Calculated properties

- B11 TiAg (P4/nmm), Zr substituting for Ti, 1 in 16: r²SCAN-L (remark: doubtful: it includes the strain energy of another functional's geometry) substitution energy E$_{sub}$ 0.13 eV
- Pd$_5$Sn (R32), neutral interstitial H ($\mathrm{H_{i}}$), 24-atom cell: r²SCAN+rVV10 electronic DOS in a window of about ±0.4 eV centered on the Fermi energy 0.599 states/eV per atom
- ordered GaSe$_{0.5}$S$_{0.5}$ (R3m), two-dimensional (2D) nanosheet, 2 layers: r²SCAN+D3(BJ) (remark: doubtful) ionization potential (IP) 5.72 eV
- (010) Al$_2$As$_4$In$_3$Sb surface (Imm2), 8.5 Å film: HSE average nearest-neighbour interatomic distance 2.554 Å, z$_{max}$ − z$_{min}$ of the slab's atomic positions 7.098 Å, shortest interatomic distance d$_{min}$ 2.432 Å
- Bi$_3$S$_3$SbTe$_3$ (Cm), neutral S-site vacancy (VS) (next to 3 Sb), 30-atom cell: DFT-LDA computed largest eigenvalue gap in the neighborhood of the Fermi level 0.229 eV, computed HOMO-LUMO gap 0.100 eV
- Ag$_3$KS$_4$Zr (P$\bar{4}$3m): r²SCAN cell volume per atom 27.3 A^3/atom
- GaIn$_2$P$_3$ (P$\bar{4}$m2): GGA-PBEsol cell volume per atom 23.5 A^3/atom
- Ba$_2$BiO$_6$Ta (R$\bar{3}$), Ni-on-Bi substitution (NiBi), 1 in 4: r²SCAN+rVV10 (remark: doubtful: the moment doesn't fit the electron count, so bands are partly filled on this k-mesh) net μ$_{spin}$ per cell 2.25 Bohr magnetons, largest local spin magnetic moment μ$_{spin}$ 1.728 Bohr magnetons
- (11$\bar{2}$0) AlAsGaP surface (P3m1), 5.9 Å film: HSE computed E$_g$^dir 2.023 eV
- (110) AuRuTa surface (I4mm), 9.3 Å film: N12 E$_{vac}$ − E$_F$ 4.58 eV
- Br$_5$ClCs$_2$Ge (I4mm): r²SCAN a 7.589 Å, length of lattice vector c 10.82 Å
- (100) BiBrSr$_4$Te$_2$ surface (I4/mmm), 6.6 Å film: AM05 electron affinity 1.89 eV
- TeZn (P6$_4$22), W-on-Zn substitution (WZn), 1 in 12: r²SCAN computed HOMO-LUMO gap 0.163 eV
- ILaTl (P$\bar{3}$m1): r²SCAN+D3(BJ) a 4.716 Å, length of lattice vector c 11.54 Å, crystallographic density D$_x$ 7.021 g/cm³, average nearest-neighbour interatomic distance 3.153 Å, average interlayer spacing 11.54 Å
- AgAlCu (P2$_1$/m): EAM (force field) modulus of rigidity (Hill average) 29.77 GPa, polycrystalline Young's modulus (Hill) 81.96 GPa, polycrystalline Poisson's ratio ν (Hill average) 0.377, polycrystalline longitudinal sound velocity 4.611 km/s, transverse acoustic velocity v$_T$ in polycrystalline form 2.050 km/s, elastic Debye temperature θ$_D$ 276.2 K
- AgAuNa$_2$Pb$_2$Se$_4$ (P$\bar{1}$): BEEF-vdW harmonic mean of the directional hole effective masses 0.588 m0, ΔH$_{mix}$ relative to NaAuPbSe$_2$ (P2/c) and NaAgPbSe$_2$ (P2/c) -2.511 meV per atom
- Cd$_3$Mg$_3$S$_4$Te$_2$ (Cm), neutral Te-site vacancy (VTe) (next to 3 Cd and 1 Mg), 36-atom cell, from the pure elements: PET-OMat-S (machine-learned potential) energy of formation 1.65 eV
- Mg$_2$PtSn (P6$_3$/mmc): DFT-LDA electronic DOS in a window of about ±0.2 eV centered on the Fermi energy 0.217 states/eV per atom
- AcCoIrO$_6$ (P312), neutral interstitial F ($\mathrm{F_{i}}$), 27-atom cell: TM (remark: doubtful: the average over energy may be far from the value at the Fermi level itself, and can even change the other way) electronic DOS in a window of about ±0.4 eV centered on the Fermi energy 0.579 states/eV per atom
- Ca2Pd2Cu (Immm): rev-vdW-DF2 (remark: doubtful: it includes the strain energy of another functional's geometry) E$_{form}$ -0.59 eV/atom
- Cr$_2$O$_3$, thin (010)-oriented layer, about 8 Å thick, with Al for the outermost Cr: GGA-PBEsol ionization potential (IP) 4.34 eV
- CrO$_5$P, two-dimensional (2D) nanosheet: GGA-PBEsol electron affinity 5.54 eV
- V2NAs (P63/mmc), (11-20) surface, 7.6 Å film: GGA-PBEsol E$_{vac}$ − E$_F$ 4.52 eV
- (110) H$_6$PtRb$_2$ surface (Fm$\bar{3}$m), 8.9 Å film: PET-MAD-S 1.6 (machine-learned potential) surface energy σ 0.24 J m⁻²